Computed values

| compound | space group | theory | result |
|---|---|---|---|
| Ba4YMn3O12 | No. 166 | r2SCAN | shortest Mn–O bond length 1.81 Å; shortest Y–O bond length 2.20 Å; shortest Ba–O bond length 2.81 Å |
| UHCl2 | P63/mmc | r2SCAN+rVV10 | shortest U–H bond length 2.26 Å; shortest U–Cl bond length 2.88 Å |
| CrRhSnO6 | P42nm | r2SCAN | shortest Cr–O bond length 1.91 Å; shortest Rh–O bond length 1.95 Å; shortest Sn–O bond length 2.03 Å |
| ZrGeTe | No. 129 | r2SCAN | shortest Ge–Ge bond length 2.66 Å; shortest Zr–Ge bond length 2.87 Å; shortest Zr–Te bond length 2.97 Å |